S replacing P next to an In vacancy in zinc-blende InP (#216) (charge -2, atom: P with 3 In at 2.52 to 2.53 Å, 2.2 Å from the defect) was studied in HSE06 ΔSCF on r²SCAN geometries (remark: such values missed their lab check, which had only other elements; one k-point can split like atoms by about 0.3 eV), where its core-level P 2p binding-energy shift (relative to the perfect crystal) equals -1.05 eV.
Within PBEsol ΔSCF on r²SCAN geometries, P replacing Si in hafnon (HfSiO4) (charge -1, atom: P with 3 O at 1.57 to 1.59 Å and 1 Si at 2.31 Å, part of the defect) (remark: such values missed their lab check, which had only other elements) is found to have a core-level P 2p binding-energy shift (relative to P on Si's site at charge +1) of -2.57 eV.
Cd replacing Ga next to H at an interstitial site in 3C-GaP (charge 0, atom: P with 1 H at 1.40 Å and 3 Ga at 2.36 Å, 1.4 Å from the defect) was studied in r²SCAN ΔSCF (remark: such values missed their lab check, which had only other elements; one k-point can split like atoms by about 0.3 eV), where its core-level P 2p binding-energy shift (relative to the perfect crystal) equals 0.62 eV, its initial-state part of the P 2p shift (relative to the perfect crystal) equals 0.41 eV and its final-state (screening) part of the P 2p shift (relative to the perfect crystal) equals 0.21 eV.
Within PBEsol ΔSCF on r²SCAN geometries, Hf replacing Si next to P replacing Si in β-Si3N4 (charge -3, atom: P with 2 N at 1.83 to 1.84 Å, part of the defect) (remark: such values missed their lab check, which had only other elements) is found to have a core-level P 2p binding-energy shift (relative to P on Si's site at charge +1) of -5.81 eV.